DFT results

compound	theory	remark	result
Fm-3m Ir(111) on R-3m GaGeTe(0001)	r2SCAN+rVV10 with HSE06 band edges	this method failed a lab check: a barrier's change between two metals on one substrate	E$_c$ − E$_F$ at the interface 0.47 eV; E$_F$ − E$_v$ at the interface 0.34 eV
monolayer WSe2 on Zr(10-10)	r2SCAN+rVV10 with HSE06 band edges	the sheet didn't stay whole; this method failed a lab check: a barrier's change between two contacts, against spectra	E$_c$ − E$_F$ at the interface 0.793 eV; E$_F$ − E$_v$ at the interface 0.956 eV
tetragonal InGaP$_2$(112) [zincblende (110)]/tetragonal Ga$_2$AsP(112) [zincblende (110)] stack, lattice match 2	r2SCAN+rVV10	not checked against measurements	valence band discontinuity ΔE$_v$ (positive if higher in InGaP$_2$) -0.13 eV; conduction band discontinuity ΔE$_c$ (positive if higher in InGaP$_2$) -0.14 eV
Y0.5La0.5ScO3/NaTaO3 heterojunction, (001) orientation, at the in-plane lattice constant of Y0.5La0.5ScO3	a dielectric-dependent hybrid+SOC	-	valence band discontinuity ΔE$_v$ (positive if higher in Y0.5La0.5ScO3) 0.119 eV; calculated E$_g$(Y0.5La0.5ScO3) 6.313 eV; calculated E$_g$(NaTaO$_3$) 4.047 eV